{"formula": "Al₃Ta (tantalum trialuminide)", "sg": "I4/mmm", "case": "(101) facet, outer planes as cut: Al/Al/Al/Ta at depths of 0.0/0.9/1.8/2.6 Å, axes: 3.8 × 3.8 × 8.6 Å", "xc": "optB88-vdW//rev-vdW-DF2", "remark": "not checked against measurements", "specific surface energy (at mid-range chemical potentials) [J/m^2]": 1.6}
{"formula": "an isolated pair of neutral Tc and Lu atoms", "case": "lowest electronic state found, spin-unrestricted", "xc": "scalar-relativistic Hartree-Fock", "remark": "unlike r2SCAN's", "N_α − N_β at R = 0.35 Å": 4, "N_α − N_β at R = 0.4 Å": 2, "N_α − N_β at R = 1.6 Å": 2, "N_α − N_β at R = 1.8 Å": 4, "N_α − N_β at R = 2 Å": 4}
{"formula": "the reaction H2* → 2 H* on Al-terminated θ-CuAl2(001) precovered with 9.6 Cl per nm²", "case": "1.46 nm² cell", "xc": "r2SCAN+rVV10//rev-vdW-DF2", "remark": "the same calculation in rev-vdW-DF2 missed its lab check on clean surfaces' barriers; the layer has a lower arrangement that the search missed; the saddle has no imaginary mode on a rigid slab; the surface itself rearranges; may include a further rebuilding of the surface; DFT didn't follow the whole path; it binds differently on the clean surface", "TS energy shift, covered minus clean surface, gas-referenced [eV]": 0.51}
{"formula": "polar orthorhombic (Pca21) HfO2 with Sr on 3.12% of the cation sites and compensating vacancies on 1.56% of the O sites", "case": "(111) film at +1% biaxial strain, one quasi-random Hf31SrO63 cell, uniform polarization reversal through the tetragonal structure", "xc": "DFT (LDA)", "remark": "the same calculation in r2SCAN+rVV10 missed its lab check; the tetragonal structure is distorted; real films switch at far lower fields", "homogeneous-switching coercive field from the path's steepest slope, forward [MV/cm]": 15.4, "ideal coercive field from the steepest point of the switching energy profile, backward [MV/cm]": 8.9}
{"formula": "reaction Cu(Me-amd)* → Cu(CH3NC(CH3)NCH2)* + H* on Cu(111)", "case": "Me-amd: N,N'-dimethylacetamidinate", "xc": "r2SCAN+rVV10//rev-vdW-DF2", "remark": "the same calculation in rev-vdW-DF2 missed its lab check", "activation energy from the adsorbed reactant [eV]": 1.03, "transition-state energy referenced to the vapor-phase reactant [eV]": -2.59}
{"formula": "homonuclear pair of neutral palladium atoms in isolation", "case": "lowest electronic state found, classical scattering by the repulsive part of the potential, by centre-of-mass energy", "xc": "scalar-relativistic Hartree-Fock", "remark": "not checked against measurements", "σ_m at 100 eV [Å²]": 4.96, "σ_m at 300 eV [Å²]": 3.17, "σ_m at 1000 eV [Å²]": 1.83, "σ_m at 3000 eV [Å²]": 1.02}
{"formula": "(415̄4) twin boundary in MoP of WC structure type", "xc": "DFT-PBEsol", "remark": "not checked against measurements", "work of separation per unit area [J/m^2]": 3.10}
{"formula": "monoclinic HfO2", "sg": "P21/c", "case": "interstitial N, net spin 1 μB at charge +2 and 0 μB at charge +1", "xc": "r2SCAN + one-dimensional multiphonon theory with HSE06 coupling", "remark": "the host also self-traps holes; from an extrapolated curve; such values missed their lab check badly, and real capture can be far faster", "σ_p (direct multiphonon, 300 K, q = +1) [cm²]": 1.8e-17}
{"formula": "NiAl(110) / SiO₂(0001) α-quartz (O-terminated) coincidence interface containing interstitial N", "case": "one solute atom per 1.74 nm², matched at 15:8 surface cells, rotated by 30°, SiO2 strained by 2.9% and 0.8%", "xc": "DFT-r2SCAN", "remark": "this method missed its lab check; an idealized interface, with no sites tried inside the SiO2; the partner has distorted; the fracture surfaces are metastable; the conductor would break within itself first; the bare oxygen-rich face may have a lower form", "change in ideal work of separation per segregant atom, Rice-Wang thermodynamic model, segregant on the NiAl fracture surface (negative if embrittling) [eV]": -0.36, "W_sep(segregated) − W_sep(clean) per unit area, solute on the NiAl fracture surface [J/m^2]": -0.03}
{"formula": "Al substituting for Ni at the coincidence interface of NiAl(110) with Si-terminated 3C-SiC(111)", "case": "substituting for Ni 1.1 Å from the interface plane, one antisite atom per 1.16 nm², matched at 10:14 surface cells, rotated by 10.9°, SiC strained by 1.4% and -0.6%", "xc": "DFT-r2SCAN", "remark": "not checked against measurements; an idealized interface, with no sites tried inside the SiC", "solute binding energy relative to a substitutional site in bulk NiAl, negative if bound [eV]": -0.65}
{"formula": "wurtzite AlN doped with 25% B on the cation sites", "case": "stress-free, one quasi-random Al36B12N48 cell, single domain", "xc": "DFT-HSE06", "remark": "not checked against measurements", "elastic stiffness constant C11 [GPa]": 458, "elastic stiffness constant C12 [GPa]": 155, "elastic stiffness constant C13 [GPa]": 123, "elastic stiffness constant C33 [GPa]": 410, "elastic stiffness constant C44 [GPa]": 137}
{"formula": "Br loss from TiBr₃* to give TiBr₂* and Br* on the Si-terminated (210) facet of TiSi (axis convention b < c < a)", "xc": "optB88-vdW//rev-vdW-DF2", "remark": "this method puts whole depositions too far uphill", "ΔE_rxn (species adsorbed separately) [eV]": 0.43}
{"formula": "Hf₀.₂₅Zr₀.₇₅O₂, polar orthorhombic Pca21 structure, O sublattice 6.25% vacant with no charge compensation", "case": "stress-free, one quasi-random Zr24Hf8O60 cell", "xc": "DFT-r2SCAN", "remark": "not checked against measurements", "bulk modulus (Voigt–Reuss–Hill average) [GPa]": 195, "G_VRH [GPa]": 102}
{"formula": "a-Ga₂O₃", "case": "O atom (bonded to 3 Ga; 3.16 Å from the defect) at an O vacancy holding one H (charge +1; as H on metal; the missing O was bonded to 3 Ga; nearest metals Ga at 1.8 Å, Ga at 1.8 Å, Ga at 2.6 Å, Ga at 3.1 Å and Ga at 3.4 Å)", "xc": "DFT-r2SCAN", "remark": "not checked against measurements; a learned potential made the glass; without the cell's charged background, about 0.2 eV higher per unit of positive charge; with the core hole its sign may differ", "initial-state oxygen 1s core-electron binding energy minus its mean value in the film without defects [eV]": 0.28, "O 1s binding energy shift in the initial-state approximation, relative to the same atom without the defect [eV]": 0.03}
{"formula": "bare InP(110)", "case": "reaction N (adatom) + P (top layer) → N (top layer) + P (adatom) (an adatom's exchange into the top layer), 1.47 nm² cell", "xc": "transition-state theory on HSE06-D3(BJ)//r2SCAN+rVV10", "remark": "not checked against measurements; its electronic state is in doubt", "decadic logarithm of the kinetic constant in 1/s for an intermediate crossing the barrier at 400 °C": -4.5, "decadic logarithm of the kinetic constant in 1/s for an intermediate crossing the barrier at 550 °C": -1.3, "decadic logarithm of the kinetic constant in 1/s for an intermediate crossing the barrier at 700 °C": 0.9}
{"formula": "the aqueous equilibrium [Hf(OH)4(H2O)2] + H2NSO3⁻ + H⁺ ⇌ [Hf(H2NSO3)(OH)3(H2O)2] + H2O", "case": "ligand, in any protonation state: sulfamate", "xc": "PBE0-D3(BJ)/SMD//B3LYP-D4 with no outer waters and a literature proton hydration energy", "remark": "not checked against measurements, and ωB97M-V/SMD's mean absolute error on binding constants is 8.1 log units", "log_10 K (25 °C)": 8.1}
{"formula": "the gas-phase reaction V(SMe)4 → V(SMe)3 + SMe", "xc": "a collision-limit estimate on CCSD(T)//PBE0-D3(BJ)", "remark": "not checked against measurements", "log10(k∞,max/s⁻¹) at 200 °C": -9.8, "log10(k∞,max/s⁻¹) at 300 °C": -4.7, "log10(k∞,max/s⁻¹) at 400 °C": -1.1}
{"formula": "IrH(g) + e⁻ → Ir⁻(g) + H(g)", "xc": "r2SCAN-D4//ωB97X-D3(BJ)", "remark": "not checked against measurements", "thermochemical threshold at 0 K [eV]": 1.54}
{"formula": "the aqueous cleavage of the Si-O bond of Si(OH)-O at a corner of the prism Si6O9, on the edge between its two triangles, whose other corners bear H (a cluster model of SiO2) by HF2⁻", "case": "3 further explicit waters, etchant at 1 mol/L, associative path", "xc": "ωB97M-V/C-PCM//B3LYP-D4", "remark": "this method missed its lab check", "ΔG‡(25 °C, largest rise from reactants or any earlier minimum) [kJ/mol]": 60.5, "log10 k (Eyring, per bond, k in s⁻¹, 25 °C, 1 M etchant)": 2.2}
{"formula": "the gas-phase reaction GeMe3(iPr) → GeHMe3 + propene", "xc": "PBE0-D3(BJ)", "size of the imaginary frequency along the reaction coordinate at the transition state [cm-1]": 964, "r‡(C···H), breaking [angstrom]": 1.645, "r‡(Ge···C), breaking [angstrom]": 2.409, "Ge-H distance of the forming bond at the TS [angstrom]": 1.776}
{"formula": "a-InGaZnO₄", "case": "Zn atom (bonded to 4 O; 2.25 Å from the defect) at an O vacancy (charge +2; the missing O was bonded to 3 In and 1 Zn; nearest metals In at 2.1 Å, Zn at 2.2 Å, In at 2.4 Å, In at 2.9 Å and Ga at 3.0 Å)", "xc": "HSE06 on r2SCAN geometries", "remark": "such values missed their lab check; a learned potential made the glass", "⁶⁷Zn quadrupole coupling C_Q (eQV_zz/h) [MHz]": 24.5}
{"formula": "bare Ru(0001) surface", "case": "band of the C-H stretch of CH3 bonded to Ru and Si (the 2nd highest in wavenumber of 3 such; one mode per cell) at the reacting site before the step Cl* + SiMe3* → SiMe3Cl (earlier: SiMe3Cl dissociates at its bond to Cl), 1.0 nm² cell", "xc": "r2SCAN+rVV10", "average bond length for the stretching mode [angstrom]": 1.125, "longitudinal interatomic force constant (Cartesian IFC) of the bond [eV/Å²]": 21.6}
{"formula": "hafnium nickel germanide (HfNiGe)", "sg": "Pnma", "case": "r2SCAN structure, axes b < a < c", "xc": "DFT-r2SCAN", "G/A (ballistic) across (111) [×10¹⁵ S/m²]": 0.0711}
{"formula": "MoSi₂ thermal ALD (Mo((CH₃)₃CN)2(N(CH₃)₂)2/purge/SiH₄/purge) on tetragonal MoSi₂(112) with Si termination", "case": "doses: 10 Pa for 2 s then 100 Pa for 10 s, with 5 s purges", "xc": "a mean-field microkinetic model on r2SCAN+rVV10//rev-vdW-DF2 (worse than guessing on published processes)", "remark": "this model missed its lab check; growth from the precursor alone may be false; the model has no sink for the precursor's carbon, so any that stays limits growth; saturation is unsure, as dense layers rebuild the surface; no growth of MoSi2, with solid Si3N4 favoured; that may be false, as this functional puts deposition too far uphill; the precursor alone deposits more if its residues can form a compound; not yet steady", "net number of Mo atoms deposited per unit area per cycle at 300 °C [atoms/nm²]": 0.00, "net number of Si atoms deposited per unit area per cycle at 300 °C [atoms/nm²]": 0.0098}
{"formula": "hydroxylated m-ZrO₂(1̄11), bridging OH coverage 4.5 nm⁻²", "case": "reaction MoCp2H2 → MoH(C5H5)2* + H* (MoCp2H2 = bis(cyclopentadienyl)dihydridomolybdenum), 1.33 nm² cell", "xc": "rev-vdW-DF2//r2SCAN+rVV10", "remark": "r2SCAN+rVV10 missed its lab check on barriers; includes a rearrangement of the surface", "activation energy from the adsorbed state [eV]": 2.28}
{"formula": "N on O's site in amorphous In-Ga oxide (In:Ga = 2:1)", "case": "at an O site originally bonded to Ga at 1.83 Å, In at 2.11 Å, In at 2.19 Å, Fermi level at the conduction band minimum, against ½N2 and ½O2", "xc": "DFT-r2SCAN", "remark": "a learned potential made the glass; not checked against measurements, and a related check on crystals missed; a single hole may be bound too weakly; one site in one model", "energy of formation for charge state 0 [eV]": 4.59}
{"formula": "gas-phase ion-pair formation e⁻ + WO(NMe2) → W(NMe2)⁺ + O⁻ + e⁻", "xc": "CCSD(T)//ωB97X-D3(BJ)", "remark": "not checked against measurements", "thermochemical threshold at 0 K [eV]": 12.37}
{"formula": "NiSi (nickel monosilicide)", "sg": "Pnma", "case": "free-standing (100) slab, 0.77 nm thick,, 12 atomic layers, both faces Si-terminated and cut 0.87 Å above the next Ni layer, with 5.4 F atoms/nm² adsorbed in an ordered layer on the top face, 300 K, current along [010]", "xc": "PBEsol on rescaled r2SCAN geometries", "remark": "not checked against measurements", "ballistic conductance per unit width [G₀/nm]": 5.88, "G_ballistic/A [×10¹⁵ S/m²]": 0.595, "ballistic conductance per unit area relative to bulk": 1.03, "relative conductivity σ/σ_bulk (constant-τ approximation, same τ for both)": 0.623, "ballistic conductance normalised by that of the bare film for the same transport direction": 0.901}
{"formula": "the reaction Zn(acac)* → Zn* + acac* on Ir(111)", "case": "acac: acetylacetonate", "xc": "harmonic transition-state theory on RPBE//rev-vdW-DF2", "log10 k_f(200 °C) in s⁻¹": 6.8, "log10 k_f(300 °C) in s⁻¹": 8.0, "log10 k_f(400 °C) in s⁻¹": 8.9, "300 °C reverse rate constant per site at unit coverages, log10(k/s⁻¹)": 10.1}
{"formula": "α-cristobalite SiO2(101) with 4.9 OCH3 per nm²", "case": "band of the Si-O stretch of O bonded to C and Si (mixed with the motion of the slab's own bonds; O-C stretch of CH3 bonded to O; 8 modes per cell), 1.6 nm² cell", "xc": "r2SCAN+rVV10", "remark": "less sure, as it couples to atoms that were held", "proportion of the band due to the named motion [%]": 53}
{"formula": "GaP (gallium monophosphide)", "case": "complex formed by a P monovacancy and a Ga monovacancy, charge -1, spin 1/2, about Cs symmetry, nucleus: Ga with 4 P at 2.36 to 2.38 Å, 3.71 Å from the atom with the most spin, mean of 2 alike", "xc": "DFT-HSE06", "remark": "this charge is never the stable one; the isotropic part lacks core polarization", "⁶⁹Ga principal hyperfine coupling constant (smallest in magnitude) [MHz]": 27.2, "intermediate-magnitude principal value of the ⁶⁹Ga hyperfine tensor [MHz]": 27.7, "principal value of A(⁶⁹Ga) with the greatest magnitude [MHz]": 33.7}
{"formula": "tricarbonyl(2,3-dimethylbutadiene)ruthenium adsorbed on Co(0001), with a full layer of H in fcc hollows", "case": "coverage 1.19 per nm², intact", "xc": "rev-vdW-DF2", "remark": "not checked against measurements", "binding energy to the surface (negative if bound) [eV]": -0.56}